Relaxed structures from a DFT study of N on O's site near the interface of amorphous HfO2 on amorphous InGaZn4O7

They can include metastable forms and reference structures, such as a clean host or a free molecule. Learned potentials proposed many of the starting structures, and made any amorphous part.

A periodic cell (Ga11Hf40In11NO156Zn44, charge +5), relaxed in r2SCAN:
263
Lattice="11 0 0 0 11 0 0 0 26.5684" pbc="T T T"
O 4.405 8.734 0.361
O 0.206 7.282 0.615
O 3.068 6.555 0.678
O 6.908 8.991 0.676
In 1.27 2.634 0.838
Zn 2.334 8.345 0.913
O 9.681 9.498 0.894
Zn 10.967 10.921 0.902
O 1.74 10.098 1.018
Zn 7.399 7.077 1.069
O 6.128 5.619 1.311
Zn 3.266 0.243 1.362
Zn 5.858 1.926 1.448
O 1.454 4.573 1.468
O 5.176 0.074 1.572
In 7.986 10.562 1.579
Zn 4.266 5.562 1.905
O 10.676 1.619 1.972
Zn 5.559 9.103 2.033
Zn 10.16 7.92 2.21
O 2.494 1.734 2.392
O 5.067 3.512 2.413
O 7.589 1.451 2.474
O 8.768 4.112 2.661
Zn 6.791 4.42 2.711
Ga 9.151 2.36 2.838
O 8.412 7.219 2.751
Zn 1.398 5.221 3.23
O 7.046 9.845 3.417
O 4.248 8.986 3.505
Zn 0.87 1.748 3.657
In 3.575 3.091 3.712
O 3.347 5.577 3.65
O 0.002 6.446 3.702
O 10.239 9.124 3.927
In 8.941 5.657 4.135
N 4.132 10.065 4.085
Zn 5.934 0.249 4.176
O 1.62 3.473 4.367
Zn 8.141 8.619 4.416
O 9.903 1.812 4.512
O 6.973 4.795 4.626
O 2.098 8.205 4.695
Zn 10.063 10.877 4.741
Ga 0.28 7.871 4.84
O 4.954 1.923 4.877
O 1.251 0.241 5.076
Ga 3.321 6.761 5.091
Ga 2.551 9.892 5.32
Zn 6.25 3.268 5.483
O 8.168 7.135 5.647
O 4.949 7.323 5.687
Zn 0.894 4.557 5.889
O 9.926 4.882 5.878
Zn 9.458 2.987 6.135
Zn 6.426 6.066 6.096
O 8.825 10.299 6.096
O 5.966 10.773 6.218
O 2.254 5.895 6.41
Ga 1.127 1.3 6.648
O 10.981 7.834 6.638
Zn 4.616 1.17 6.698
O 7.666 2.334 6.695
Zn 5.34 8.924 6.743
Ga 7.61 0.415 6.908
O 0.371 2.929 6.93
O 5.259 4.417 6.866
O 3.348 9.532 6.924
In 9.347 6.512 7.339
O 2.8 1.102 7.378
Zn 10.104 9.507 7.419
Zn 3.65 5.118 7.643
O 0.041 0.234 7.688
Zn 1.591 7.303 7.918
O 7.561 5.443 7.962
O 6.261 8.254 8.335
O 5.166 1.922 8.446
In 6.517 3.567 8.416
Ga 2.601 10.376 8.489
O 7.6 0.182 8.715
Zn 0.596 3.855 8.728
O 10.826 5.673 8.691
O 9.313 8.323 8.786
O 3.347 6.8 8.896
O 1.359 9.026 8.855
O 2.551 4.055 8.962
Zn 3.275 2.261 9.193
Ga 0.178 0.894 9.421
Zn 4.545 8.264 9.425
Zn 5.693 0.468 9.596
In 6.697 6.397 9.611
O 4.137 10.169 9.618
O 1.985 0.71 9.809
O 10.625 2.571 9.795
In 7.637 9.286 9.822
O 5.295 4.835 10.003
Zn 8.234 1.302 10.416
O 7.333 3.071 10.39
Ga 10.286 5.908 10.444
In 10.872 8.937 10.373
O 10.022 10.873 10.37
In 3.262 5.439 10.525
O 8.425 6.091 10.841
O 6.002 7.958 10.841
O 4.033 2.048 11.05
O 0.516 7.103 11.1
O 6.859 10.956 11.083
Zn 5.563 3.301 11.376
O 8.9 8.861 11.533
In 3.289 10.943 11.514
Zn 8.41 4.23 11.61
O 10.413 4.531 11.684
Zn 10.753 2.602 11.761
O 1.548 9.778 11.949
O 2.259 4.553 12.132
O 3.689 6.871 12.128
Zn 2.038 7.933 12.196
O 9.059 1.59 12.287
Zn 9.385 10.628 12.267
Zn 2.741 2.632 12.423
Zn 8.291 7.34 12.54
Ga 5.157 7.926 12.563
O 4.712 9.736 12.611
Zn 6.402 10.78 12.942
O 1 1.811 12.978
Zn 0.521 5.444 13.068
O 5.132 4.002 13.16
O 6.53 7.028 13.43
O 3.661 0.897 13.476
O 8.177 4.108 13.546
Zn 3.481 5.113 13.63
Zn 1.043 10.863 13.701
O 6.53 1.615 13.77
O 1.369 7.105 13.81
Ga 8.268 2.28 13.858
O 9.557 6.645 13.858
O 10.203 9.982 13.898
Zn 6.482 5.077 13.97
Zn 10.72 8.124 14.306
O 7.15 9.595 14.302
O 2.959 3.166 14.393
O 10.928 4.258 14.635
Zn 4.09 10.237 14.565
Hf 4.823 2.244 14.702
O 4.499 8.24 14.751
O 2.201 9.724 14.875
Hf 1.119 2.681 14.988
O 9.332 1.538 15.173
Hf 9.289 5.26 15.338
O 3.122 5.756 15.44
Hf 2.563 7.707 15.437
Hf 8.731 10.347 15.368
Hf 6.524 7.848 15.533
O 0.985 0.837 15.608
O 7.277 5.898 15.609
O 4.758 0.655 15.985
O 5.12 3.756 16.042
O 8.501 8.349 16.105
O 8.216 3.765 16.231
O 0.619 8.043 16.154
O 7.514 0.507 16.506
O 10.207 10.063 16.697
O 1.841 3.312 16.805
Hf 1.319 10.277 16.884
O 5.391 6.577 17.015
O 5.898 9.107 17.018
Hf 3.405 4.63 17.121
O 9.857 6.02 17.136
Hf 8.734 2.069 17.205
O 2.895 8.774 17.2
Hf 6.621 4.743 17.378
Hf 10.091 8.033 17.48
Hf 5.849 0.072 17.646
O 1.977 0.696 18.096
O 10.257 3.493 18.111
Hf 4.483 7.941 18.192
O 10.2 1.037 18.284
O 7.271 2.889 18.33
O 2.98 6.232 18.301
Hf 0.959 2.317 18.525
O 4.909 4.282 18.5
O 0.326 9.405 18.67
O 7.713 5.836 18.75
O 8.753 8.673 18.927
O 7.536 0.301 18.967
O 4.729 9.897 18.96
O 5.115 1.508 19.205
O 2.347 3.809 19.223
Hf 9.581 5.124 19.198
O 0.313 6.863 19.358
Hf 9.387 10.595 19.564
O 5.673 7.449 19.833
Hf 4.213 3.243 20.088
Hf 1.904 5.703 20.061
Hf 7.227 2 20.261
Hf 7.686 7.696 20.305
O 8.655 3.669 20.402
Hf 1.083 8.771 20.383
O 0.658 2.01 20.537
Hf 4.367 10.988 20.544
O 2.803 7.602 20.585
O 2.411 10.31 20.587
O 9.014 1.156 20.805
O 10.977 4.685 20.764
O 9.021 6.417 20.945
O 5.932 3.41 21.106
O 10.899 10.353 21.08
O 3.349 1.679 21.198
O 3.64 5.058 21.166
O 8.387 9.544 21.311
O 6.205 0.523 21.406
Hf 10.032 2.756 21.573
Hf 4.723 7.42 21.652
Hf 1.606 0.714 21.844
O 4.738 9.471 21.89
O 10.975 8.006 22.129
O 6.749 8.014 22.194
O 1.467 6.003 22.331
Hf 10.311 5.905 22.421
O 7.931 2.541 22.689
O 5.787 5.907 22.654
Hf 6.604 10.08 22.695
Hf 6.605 4.092 22.918
Hf 9.914 9.888 22.872
O 10.873 1.202 22.965
O 1.879 3.377 23.047
Hf 3.1 4.82 23.139
O 1.638 9.769 23.069
O 10.382 3.963 23.225
O 8.344 5.505 23.425
O 3.614 7.316 23.357
Hf 1.59 7.755 23.502
O 4.709 3.538 23.637
O 8.302 10.9 23.591
O 2.379 1.041 23.821
O 8.842 8.323 23.875
Hf 7.176 7.074 24.089
O 5.745 0.558 24.229
Hf 0.605 2.555 24.45
Hf 7.8 1.557 24.637
O 0.066 6.756 24.578
O 5.868 8.802 24.561
Hf 4.029 2.004 24.834
O 10.815 9.698 24.806
O 7.226 3.626 24.946
Zn 9.18 4.202 24.895
O 2.628 5.77 24.911
O 9.561 2.196 25.119
Hf 1.805 10.507 25.062
O 5.682 6.141 25.272
O 2.291 8.49 25.317
Hf 4.104 7.309 25.465
O 2.445 2.96 25.665
Hf 9.883 8.112 25.697
O 0.045 4.143 25.805
O 3.686 0.158 25.862
O 8.303 6.884 25.919
O 0.753 1.021 25.999
Hf 5.625 10.28 25.976
Zn 5.976 4.446 26.238
O 7.3 0.477 26.339
O 5.202 2.646 26.339
Hf 1.196 5.696 26.352

A periodic cell (Ga11Hf40In11NO156Zn44, charge +5), relaxed in r2SCAN:
263
Lattice="11 0 0 0 11 0 0 0 26.5684" pbc="T T T"
O 4.43 8.741 0.248
O 3.054 6.491 0.639
O 0.23 7.214 0.604
O 6.878 9.004 0.641
In 1.489 2.527 0.847
Zn 2.191 8.225 0.903
O 9.742 9.445 0.865
Zn 10.995 10.904 0.888
Zn 7.324 7.053 1.026
O 1.734 10.021 1.01
O 6.076 5.559 1.337
Zn 5.718 1.968 1.426
O 1.48 4.487 1.36
In 8.073 10.563 1.416
Zn 3.293 0.048 1.466
O 10.67 1.609 1.923
Zn 4.191 5.42 1.912
O 5.145 0.166 1.963
Zn 5.625 9.174 2.086
Zn 10.11 7.898 2.178
O 7.585 1.482 2.358
O 2.462 1.559 2.496
O 4.908 3.483 2.587
O 8.678 4.087 2.692
Zn 6.692 4.366 2.734
O 8.367 7.207 2.696
Ga 9.155 2.358 2.76
Zn 1.349 5.182 3.096
O 7.265 9.895 3.263
O 4.179 8.936 3.391
Zn 0.766 1.737 3.631
O 3.218 5.665 3.561
Zn 6.372 0.525 3.743
O 10.966 6.422 3.656
In 3.542 2.781 3.946
O 10.228 9.109 3.922
In 8.895 5.691 4.073
O 1.469 3.49 4.179
N 4.18 9.655 4.438
O 9.84 1.77 4.474
Zn 8.13 8.699 4.453
O 6.926 4.901 4.621
Ga 0.214 7.83 4.813
O 2.03 8.175 4.844
Zn 10.029 10.833 4.815
O 5.538 1.796 4.874
O 5.215 9.989 4.971
Ga 3.17 6.652 5.059
O 1.083 0.086 5.334
Zn 6.582 3.285 5.466
Ga 2.448 9.848 5.46
O 8.116 7.172 5.621
Zn 0.778 4.515 5.698
O 3.039 1.874 5.825
O 9.826 4.889 5.849
Zn 6.416 6.177 6.021
O 4.699 7.031 5.981
O 8.555 10.221 5.971
Zn 9.541 2.972 6.075
O 2.104 5.749 6.327
Ga 1.431 1.486 6.576
O 10.846 7.769 6.606
Zn 4.722 1.847 6.662
O 7.821 2.41 6.89
O 0.382 2.934 6.904
O 5.142 4.012 6.851
O 3.331 9.706 7.052
Ga 8.269 0.584 7.182
In 9.223 6.477 7.323
Zn 10.012 9.42 7.375
O 10.175 0.457 7.5
Zn 3.591 5.046 7.465
Zn 4.44 8.085 7.567
O 7.345 5.556 7.914
Zn 1.322 7.12 7.913
O 1.801 0.971 8.424
O 5.058 1.876 8.528
In 6.474 3.61 8.471
Zn 0.632 3.934 8.622
O 10.817 5.723 8.626
O 3.176 6.809 8.599
Ga 2.481 10.196 8.595
O 1.03 9.113 8.651
O 7.499 0.16 8.767
O 5.884 8.301 8.814
O 9.168 8.309 8.771
O 2.561 4.084 8.954
Ga 10.915 1.027 9.071
Zn 3.269 2.33 9.267
Zn 5.624 0.378 9.57
In 6.68 6.449 9.723
O 10.768 2.663 9.776
O 3.845 10.388 9.803
O 5.242 4.884 9.997
In 7.687 9.324 9.969
O 10.153 10.988 10.343
O 7.273 3.14 10.43
In 3.218 5.618 10.382
Ga 10.367 5.91 10.435
Zn 4.748 8.672 10.391
In 10.844 8.988 10.381
Zn 8.059 1.361 10.591
O 8.527 6.023 10.763
O 0.667 7.133 10.895
O 6.777 0.003 11.14
O 3.834 2.048 11.111
O 6.587 7.872 11.25
Zn 5.491 3.385 11.388
O 3.811 7.288 11.58
O 9.078 8.939 11.578
Zn 10.792 2.584 11.723
Zn 8.483 4.281 11.676
O 10.545 4.553 11.691
In 3.326 0.028 11.859
O 1.545 9.913 11.852
Zn 2.065 8.05 12.086
O 2.427 4.811 12.176
O 4.816 9.599 12.21
O 9.094 1.662 12.295
Zn 2.6 2.874 12.344
Zn 9.511 10.735 12.271
Zn 8.188 7.396 12.515
Ga 5.134 7.914 12.866
O 1.063 1.803 12.959
Zn 0.607 5.5 13.081
Zn 6.25 10.799 13.051
O 5.19 3.963 13.186
O 4.152 0.672 13.642
O 8.239 4.126 13.579
O 6.442 6.885 13.627
O 1.435 7.217 13.68
Zn 3.575 4.95 13.811
O 9.52 6.678 13.819
Zn 0.988 10.907 13.818
O 6.66 1.632 13.891
O 10.22 10.002 13.899
Ga 8.366 2.31 13.952
Zn 6.513 4.971 14.16
O 3.03 3.034 14.325
Zn 10.711 8.127 14.286
O 7.159 9.554 14.285
O 0.021 4.317 14.617
O 4.474 8.298 14.662
Hf 4.937 2.24 14.767
O 2.17 9.78 14.932
Hf 1.19 2.726 15.04
Zn 4.097 10.285 15.079
O 9.429 1.512 15.209
Hf 9.343 5.28 15.344
Hf 2.514 7.73 15.417
Hf 8.753 10.305 15.398
O 3.105 5.78 15.456
Hf 6.574 7.821 15.598
O 1.014 0.912 15.67
O 7.371 5.892 15.727
O 5.204 3.885 15.993
O 0.618 7.836 16.099
O 8.49 8.339 16.15
O 4.79 0.82 16.222
O 8.298 3.728 16.206
O 7.588 0.482 16.547
O 10.297 9.961 16.62
O 1.954 3.355 16.792
Hf 1.335 10.329 16.946
O 5.4 6.61 17.012
O 5.837 9.166 16.959
O 9.854 6.009 17.146
Hf 8.832 2.053 17.248
Hf 3.466 4.716 17.199
O 2.917 8.814 17.168
Hf 6.709 4.716 17.417
Hf 10.154 8.016 17.5
Hf 5.938 0.113 17.751
O 2.058 0.717 18.13
O 10.338 3.505 18.087
Hf 4.509 7.977 18.193
O 10.286 1.005 18.287
O 7.354 2.913 18.35
O 3.034 6.306 18.366
Hf 1.007 2.326 18.53
O 4.977 4.282 18.497
O 0.405 9.373 18.671
O 7.75 5.871 18.785
O 8.793 8.696 18.92
O 7.616 0.357 19.01
O 4.801 9.906 19.008
O 2.41 3.855 19.191
Hf 9.666 5.129 19.186
O 5.195 1.518 19.252
O 0.317 6.806 19.287
Hf 9.448 10.62 19.596
O 5.654 7.419 19.829
Hf 4.261 3.243 20.096
Hf 1.895 5.698 20.111
Hf 7.713 7.627 20.23
Hf 7.303 2.032 20.341
O 8.737 3.674 20.417
Hf 1.143 8.823 20.427
O 0.73 2.01 20.523
Hf 4.44 0.002 20.605
O 2.772 7.574 20.735
O 2.481 10.332 20.68
O 0.04 4.679 20.752
O 9.083 1.159 20.86
O 9.076 6.412 20.928
O 5.976 3.472 21.092
O 10.955 10.375 21.081
O 3.425 1.709 21.213
O 3.614 4.971 21.234
O 8.449 9.54 21.309
O 6.273 0.536 21.435
Hf 10.121 2.768 21.555
Hf 4.761 7.398 21.697
Hf 1.674 0.781 21.91
O 4.852 9.448 21.87
O 6.831 7.932 22.119
O 0.042 7.968 22.077
O 1.472 5.906 22.36
Hf 10.287 5.912 22.454
Hf 6.777 9.993 22.591
O 7.878 2.536 22.672
O 5.767 5.918 22.734
O 1.746 3.117 22.906
Hf 6.577 4.1 22.946
Hf 10.026 9.906 22.904
O 10.9 1.143 23.004
Hf 2.95 4.581 23.131
O 1.532 9.741 23.101
O 10.345 3.955 23.219
O 8.337 5.505 23.41
O 3.694 7.483 23.43
Hf 1.663 7.701 23.456
O 4.667 3.491 23.619
O 8.351 10.882 23.596
O 2.558 0.886 23.833
O 8.936 8.287 23.827
Hf 7.216 7.081 24.079
O 5.711 0.667 24.267
O 6.101 8.918 24.428
Hf 0.484 2.538 24.506
O 0.084 6.741 24.527
Hf 7.783 1.555 24.573
O 2.606 5.74 24.807
Hf 4.087 1.939 24.85
O 7.181 3.619 24.949
Zn 9.116 4.219 24.917
O 10.795 9.765 24.885
O 9.525 2.144 25.149
Hf 1.834 10.457 25.094
O 5.736 6.234 25.323
O 2.212 8.428 25.331
O 2.367 3.018 25.519
Hf 4.058 7.247 25.503
Hf 9.934 8.088 25.66
O 10.936 4.181 25.753
O 8.326 6.911 25.92
Hf 5.652 10.213 25.877
O 3.727 0.162 25.991
O 0.818 1.014 26.023
Zn 5.962 4.475 26.222
O 7.229 0.495 26.316
Hf 1.182 5.626 26.271
O 5.043 2.758 26.421

A periodic cell (Ga11Hf40In11NO156Zn44, charge +4, net moment 1 μB), relaxed in r2SCAN:
263
Lattice="11 0 0 0 11 0 0 0 26.5684" pbc="T T T"
O 4.437 8.713 0.141
O 0.037 7.125 0.605
O 3.05 6.532 0.702
In 1.439 2.546 0.847
O 6.842 9.009 0.76
O 9.738 9.457 0.888
Zn 0.045 10.856 0.921
Zn 7.295 7.073 1.048
O 1.809 10.015 0.988
O 6.068 5.559 1.326
Zn 2.758 8.398 1.256
Zn 5.737 1.988 1.436
O 1.545 4.504 1.371
Zn 3.321 0.154 1.492
In 8.079 10.582 1.452
O 5.227 0.127 1.768
Zn 4.166 5.369 1.895
O 10.669 1.577 1.955
Zn 10.079 7.892 2.182
Zn 5.714 9.163 2.312
O 7.565 1.502 2.373
O 2.479 1.633 2.494
O 4.917 3.483 2.569
O 8.697 4.085 2.694
Zn 6.705 4.368 2.715
O 8.332 7.217 2.74
Ga 9.151 2.347 2.784
O 3.949 8.758 3.032
Zn 1.289 5.162 3.103
O 7.338 9.945 3.338
Zn 0.784 1.669 3.646
O 3.227 5.476 3.633
O 10.944 6.415 3.663
Zn 6.289 0.515 3.763
O 10.243 9.106 3.947
In 3.485 2.955 3.951
N 3.842 9.819 3.96
In 8.884 5.685 4.084
O 1.343 3.478 4.167
O 9.799 1.748 4.498
Zn 8.129 8.678 4.494
O 4.958 10.064 4.539
O 6.926 4.893 4.608
Ga 0.205 7.809 4.829
Zn 10.002 10.826 4.816
O 5.518 1.843 4.877
O 2.016 8.109 4.887
Ga 3.177 6.62 5.041
O 1.127 0.136 5.289
Ga 2.48 9.838 5.325
Zn 6.602 3.28 5.463
Zn 0.765 4.504 5.721
O 8.099 7.155 5.655
O 3.017 2.125 5.873
O 9.81 4.884 5.865
Zn 6.405 6.13 6.042
O 4.696 6.995 5.976
O 8.561 10.196 6.015
Zn 9.535 2.965 6.075
O 2.103 5.728 6.338
Ga 1.449 1.518 6.551
Zn 4.717 1.86 6.636
O 10.833 7.75 6.621
O 7.821 2.404 6.912
O 0.353 2.925 6.927
O 5.191 4.068 6.864
O 3.354 9.746 6.948
Ga 8.284 0.583 7.199
In 9.225 6.463 7.338
Zn 10.008 9.409 7.371
O 10.184 0.446 7.509
Zn 3.61 5.056 7.46
Zn 4.461 8.126 7.502
O 7.369 5.544 7.945
Zn 1.346 7.117 7.886
O 1.823 0.973 8.39
O 5.056 1.875 8.506
In 6.488 3.599 8.476
Ga 2.504 10.195 8.51
Zn 0.642 3.938 8.623
O 10.823 5.722 8.64
O 3.197 6.831 8.593
O 1.059 9.108 8.629
O 7.511 0.169 8.788
O 5.88 8.304 8.798
O 9.178 8.316 8.792
O 2.57 4.093 8.953
Ga 10.943 1.026 9.063
Zn 3.27 2.331 9.245
Zn 5.616 0.375 9.554
In 6.674 6.448 9.722
O 10.806 2.657 9.784
O 3.841 10.378 9.759
O 5.242 4.884 10.008
In 7.675 9.325 9.977
In 10.841 8.982 10.347
O 7.272 3.141 10.44
In 3.217 5.622 10.373
Ga 10.368 5.912 10.444
Zn 4.717 8.655 10.361
O 10.203 10.989 10.352
Zn 8.044 1.357 10.606
O 8.527 6.03 10.776
O 0.661 7.142 10.906
O 6.753 0.009 11.143
O 3.828 2.045 11.097
O 6.58 7.871 11.243
Zn 5.483 3.389 11.389
O 3.803 7.282 11.578
O 9.077 8.947 11.574
Zn 10.793 2.579 11.724
Zn 8.482 4.284 11.678
O 10.543 4.551 11.695
In 3.333 0.027 11.835
O 1.554 9.919 11.876
Zn 2.061 8.054 12.093
O 2.426 4.807 12.173
O 4.807 9.588 12.183
O 9.094 1.656 12.295
Zn 2.595 2.869 12.337
Zn 9.539 10.732 12.266
Zn 8.194 7.399 12.511
Ga 5.138 7.913 12.852
O 1.062 1.802 12.96
Zn 0.609 5.495 13.086
Zn 6.233 10.802 13.054
O 5.187 3.963 13.189
O 4.174 0.662 13.626
O 8.236 4.123 13.578
O 6.449 6.889 13.619
O 1.439 7.21 13.685
Zn 3.567 4.942 13.813
O 9.524 6.677 13.819
Zn 1.001 10.892 13.806
O 6.663 1.637 13.899
O 10.223 9.997 13.905
Ga 8.369 2.308 13.957
Zn 6.51 4.973 14.158
O 3.028 3.02 14.32
Zn 10.715 8.123 14.294
O 7.152 9.56 14.287
O 0.018 4.309 14.617
O 4.477 8.293 14.652
Hf 4.937 2.24 14.771
O 2.179 9.771 14.934
Hf 1.187 2.716 15.042
Zn 4.1 10.282 15.075
O 9.434 1.513 15.213
Hf 9.339 5.275 15.342
Hf 2.522 7.723 15.424
Hf 8.753 10.302 15.402
O 3.102 5.77 15.459
Hf 6.571 7.822 15.598
O 1.017 0.897 15.657
O 7.365 5.889 15.723
O 5.197 3.879 15.997
O 0.625 7.839 16.102
O 8.487 8.337 16.147
O 4.788 0.816 16.221
O 8.294 3.724 16.206
O 7.59 0.48 16.553
O 10.296 9.956 16.626
O 1.951 3.344 16.792
Hf 1.334 10.322 16.944
O 5.399 6.613 17.012
O 5.832 9.168 16.959
O 9.852 6.006 17.134
Hf 3.459 4.709 17.21
O 2.923 8.813 17.168
Hf 8.831 2.054 17.255
Hf 6.71 4.718 17.424
Hf 10.159 8.006 17.509
Hf 5.935 0.114 17.759
O 2.047 0.716 18.126
O 10.335 3.505 18.088
Hf 4.51 7.975 18.2
O 10.281 1.003 18.293
O 7.351 2.91 18.352
O 3.032 6.305 18.364
Hf 0.998 2.324 18.546
O 4.976 4.282 18.503
O 0.418 9.36 18.67
O 7.753 5.864 18.778
O 8.799 8.693 18.919
O 7.607 0.354 19.018
O 4.801 9.906 19.015
O 2.407 3.858 19.19
Hf 9.663 5.131 19.195
O 5.191 1.519 19.255
O 0.297 6.784 19.267
Hf 9.44 10.618 19.61
O 5.668 7.429 19.829
Hf 4.261 3.249 20.111
Hf 1.882 5.695 20.124
Hf 7.721 7.655 20.261
Hf 7.302 2.034 20.353
O 8.736 3.675 20.417
Hf 1.151 8.837 20.434
O 0.728 2.018 20.535
Hf 4.441 0.004 20.615
O 2.773 7.577 20.715
O 2.481 10.342 20.683
O 0.035 4.681 20.76
O 9.082 1.163 20.859
O 9.061 6.411 20.943
O 5.975 3.468 21.105
O 10.951 10.381 21.083
O 3.427 1.711 21.22
O 3.61 4.974 21.233
O 8.439 9.539 21.301
O 6.266 0.544 21.45
Hf 10.114 2.773 21.575
Hf 4.765 7.4 21.69
Hf 1.674 0.783 21.93
O 4.833 9.455 21.894
O 0.041 7.964 22.055
O 6.815 7.965 22.135
O 1.471 5.904 22.364
Hf 10.275 5.922 22.484
Hf 6.76 10.015 22.639
O 7.899 2.548 22.668
O 5.797 5.917 22.684
O 1.778 3.117 22.926
Hf 10.034 9.891 22.915
O 10.905 1.163 23.004
Hf 6.592 4.103 22.964
Hf 2.96 4.598 23.148
O 1.514 9.738 23.096
O 10.37 3.963 23.234
O 8.346 5.505 23.442
O 3.678 7.414 23.407
Hf 1.647 7.708 23.455
O 4.678 3.504 23.629
O 8.375 10.896 23.578
O 2.554 0.861 23.843
O 8.951 8.271 23.799
Hf 7.206 7.099 24.085
O 5.744 0.655 24.28
Hf 0.517 2.528 24.521
O 0.068 6.739 24.512
O 6.154 8.945 24.466
Hf 7.805 1.549 24.59
Hf 4.093 1.927 24.851
Zn 9.155 4.208 24.934
O 2.592 5.702 24.852
O 10.792 9.759 24.892
O 7.207 3.611 24.957
Hf 1.85 10.422 25.137
O 9.55 2.158 25.153
O 5.71 6.204 25.276
O 2.191 8.391 25.31
O 2.392 2.96 25.539
Hf 4.017 7.207 25.48
Hf 9.923 8.09 25.676
O 10.989 4.173 25.791
O 8.266 6.979 25.923
O 3.736 0.165 25.986
O 0.815 0.99 26.041
Hf 5.66 10.225 25.96
Zn 5.969 4.474 26.211
O 7.314 0.461 26.3
Hf 1.165 5.697 26.332
O 5.075 2.745 26.406
